| Formula | Space group | System | Method | Remark | Result | experiment |
|---|---|---|---|---|---|---|
| orthorhombic LaIrPtGa₂ | Cmme | Cu(Pt), 1 in 6 | hybrid DFT (HSE06) | doubtful: it includes the strain energy of another functional's geometry | substitutional energy 1.88 eV | - |
| NiAs-type PtSn | - | Cu(Sn), 1 in 16 | DFT (r2SCAN) | - | density of states within about 0.4 eV of the Fermi energy 0.349 states/eV per atom | - |
| trigonal Ta₂Ru | P3̄m1 | Pt(Ru), 1 in 12 | BEEF-vdW | - | substitutional energy 0.42 eV | - |
| monoclinic Sc₅GaN₆ | C2/m | (010)-oriented surface, 14.1 Å film | HSEsol | - | computed E_gap 1.54 eV | - |
| tetragonal YBiO₂I₂ | P4mm | - | r2SCAN+D3(BJ) | - | unit-cell edge length a 3.954 Å; lattice parameter c 9.258 Å | - |
| monoclinic AgGaSTe | Cc | (010)-oriented surface, 12.7 Å film | DFT-PBEsol | - | CBM depth below vacuum 4.11 eV | - |
| Pd4Ag5 | C2/m | Cu substituting for Pd (next to 8 Ag and 4 Pd), 1 in 16 | r2SCAN+SOC | doubtful: it includes the strain energy of another functional's geometry | substitutional energy 0.23 eV | - |
| Nb4MoCN4 | P3m1 | neutral Nb vacancy (site 1 of 4), 40-atom cell, from the pure elements | PET-OMat-S (machine-learned potential) | - | E_form 4.14 eV | - |
| PtCu6 | R-3 | - | PET-OMat-S (machine-learned potential) | - | c44 39.81 GPa; highest zone-center phonon frequency of the computed cell 222.0 cm^-1; Hill-averaged Poisson ratio 0.360; polycrystalline P-wave velocity 4.487 km s⁻¹; polycrystalline shear wave velocity 2.095 km s⁻¹; θD^el 303.0 K | - |
| tetragonal Hg₂STe | I4̄2d | (110)-oriented surface, 8.8 Å film | DFT (r2SCAN) | - | ionization potential 5.41 eV | - |
| trigonal VMo₂CrN₄ | P3m1 | (112̄0)-oriented surface, 6.9 Å film | r2SCAN+rVV10 | - | surface formation energy 3.18 J m-2 | - |
| cubic BaSr₃Pd | Pm3̄m | neutral V(Pd), 35-atom cell | DFT (r2SCAN) | - | density of states within about 0.4 eV of the Fermi energy 0.855 states/eV per atom | - |
| tetragonal Ir₂CoNi | I4/mmm | - | N12 | - | density of states within about 0.4 eV of the Fermi energy 1.537 states/eV per atom; spin polarization around the Fermi energy -3.51 %; highest spin moment of any atom 0.148 μB | - |
| orthorhombic Rb₂PdO₂ | Cmc2₁ | - | DFT-PBEsol | - | atomic volume 18.0 A^3/atom | - |
| tetragonal SnZn₂Sb₂ | I4cm | (100)-oriented surface, 12.5 Å film | BLYP | - | density of states within about 0.2 eV of the Fermi energy 0.333 states/eV per atom | - |
| chalcopyrite zinc germanium diarsenide | - | Ir(Zn), 1 in 8 | rev-vdW-DF2 | doubtful: it includes the strain energy of another functional's geometry | substitutional energy 1.20 eV | - |
| orthorhombic columbium | Cccm | (001)-oriented surface, 14.4 Å film | hybrid DFT (HSE06) | doubtful: it includes the strain energy of another functional's geometry | surface formation energy 2.20 J m-2 | Nb (Im-3m): mean surface energy = 2.1 J/m² (high temperature, near melting point) |
| cubic BaZn₃P₃ | Pm3̄n | neutral V(P), 28-atom cell | BEEF-vdW | - | density of states within about 0.4 eV of the Fermi energy 0.218 states/eV per atom | - |
| orthorhombic RbSb | P2₁2₁2₁ | Sn(Sb) (7-fold site), 1 in 16 | DFT-PBEsol | doubtful: the moment doesn't fit the electron count, so bands are partly filled on this k-mesh | total spin magnetic moment of the cell 0.888 μB; highest spin moment of any atom 0.180 μB | - |
| hexagonal SnSSe | P6₃mc | - | r2SCAN+D3(BJ) | - | unit-cell edge length a 3.742 Å; lattice parameter c 12.22 Å; volumetric mass density 5.150 g cm⁻³; mean distance to the closest neighbouring atom 2.628 Å; average spacing between adjacent layers 6.110 Å | - |
| rhombohedral In₄Te₂SeS | R3m | P(Te) (site 2 of 2), 1 in 8 | PBEsol+D3 | doubtful: it includes the strain energy of another functional's geometry | substitutional energy 1.03 eV | - |
| Sc6IrAg5 | Cmmm | (010) surface, 21.4 Å film | DFT-PBEsol | - | surface formation energy 1.26 J m-2 | - |
| NbW3Se8 | Imm2 | - | rVV10 | - | density of states within about 0.4 eV of the Fermi energy 0.320 states/eV per atom | - |
| MgO2 | Pa-3 | Ge substituting for Mg, 1 in 16 | DFT (LDA) | doubtful: it includes the strain energy of another functional's geometry | substitutional energy 4.68 eV | - |
| cubic TiTaNbIr | F4̄3m | (110)-oriented surface, 13.4 Å film | hybrid DFT (HSE06) | - | density of states within about 0.2 eV of the Fermi energy 0.668 states/eV per atom | - |
| tetragonal ScHf₅Si₄ | P4/m | neutral V(Si), 40-atom cell, from the pure elements | r2SCAN+SOC | doubtful: it includes the strain energy of another functional's geometry | E_form 3.49 eV | - |
| CdHgZnSe3 | Cm | (010) surface, 8.4 Å film | optB86b-vdW | - | ionization potential 5.68 eV | - |
| monoclinic PtPd₃Te₈ | C2/m | - | DFT (r2SCAN) | - | density of states within about 0.4 eV of the Fermi energy 0.429 states/eV per atom | - |
| Sc5PSe4 | I4/m | (100) surface, 8.5 Å film | hybrid DFT (HSE06) | - | computed E_gap 0.00 eV | - |
| tetragonal LaPdAuGe₂ | P4/nmm | (100)-oriented surface, 8.8 Å film | r2SCAN+SOC | - | electron work function 4.06 eV | - |
| Mg2La3Pt2AuIn | Amm2 | (010) surface, 19.7 Å film | hybrid DFT (HSE06) | - | density of states within about 0.2 eV of the Fermi energy 0.601 states/eV per atom | - |
| WSTe | - | neutral V(S) in a sheet, 36-atom cell, from the pure elements | r2SCAN+D3(BJ)+SOC | doubtful: it includes the strain energy of another functional's geometry | E_form 3.21 eV | - |